Simulation summary

α-cristobalite SiO₂(101) surface with 4.9 single silanol groups per nm², gain peak (mostly the O-H stretch of hydrogen-bonded OH bonded to Si) in the infrared difference spectrum (after less before, reacting groups only, field normal to the surface, 20 cm-1 line width) of the step Hf-O-H* + Zr(NMe2)4 → Hf-O-Zr(NMe2)3* + HNMe2 (earlier: HfCl4 binds at O-H and loses Cl as HCl, then H2O replaces the grafted group's Cl with OH, releasing HCl (three times)), simulation cell of 1.6 nm²; r2SCAN+rVV10 (remark: such values missed their lab check in r2SCAN+rVV10; the product may have lower forms); harmonic frequency 2009 cm^-1